crystal & system & theory & remark & result \\
\hline
a single Cr adatom at an A step (with a square microfacet) of Ag(111) & - & r2SCAN+rVV10 & this method missed its lab check on barriers & activation energy for adatom hopping on the upper terrace 0.052 eV; diffusion barrier for hopping along the lower step edge 0.254 eV; energy barrier for an adatom at the upper step edge to hop down to the lower terrace 0.454 eV; excess energy of the hop-down transition state over the terrace-hop transition state 0.442 eV; descent saddle-point energy for the exchange mechanism, relative to the upper-edge adsorption site 0.330 eV; Ehrlich-Schwoebel (ES) barrier, exchange mechanism, as descent saddle minus terrace saddle 0.318 eV \\
wurtzite AlN with Y on 8.33% of the cation sites & (0001) film at +3% biaxial strain, one quasi-random Al44Y4N48 cell, uniform polarization reversal through the layered hexagonal structure & LDA & - & ½ΔP on switching, c-axis component 111.3 μC cm⁻² \\
amorphous In-Ga oxide (In:Ga = 1:5) & O atom (bonded to 1 In and 2 Ga; 2.58 Å from the defect) at an O vacancy holding one H (charge +1; as H on metal; the missing O was bonded to 1 In and 2 Ga; nearest metals Ga at 1.8 Å, In at 2.3 Å, Ga at 3.0 Å, Ga at 3.6 Å and Ga at 3.7 Å) & HSE06 on r2SCAN geometries & such values missed their lab check; a learned potential made the glass; includes a lasting rearrangement of the glass & oxygen-17 quadrupolar coupling C_Q 2.56 MHz \\
Re cluster with 3 atoms on Cu(100) & lowest form found, unreacted with the surface & r2SCAN+rVV10 & this method missed its lab check & island binding energy per atom with respect to well-separated adatoms (> 0 if bound) 1.53 eV; adatom detachment energy (one atom, final state an isolated adatom) 2.10 eV; E$_f$/atom, referenced to the bulk metal 2.86 eV; average energy per atom needed to remove all atoms of the cluster from the surface to vacuum as free atoms 5.10 eV \\